Crystal; Symmetry; Theory; ρ(300 K) [μΩ-cm]
YTiGe; I4/mmm; PBEsol; 76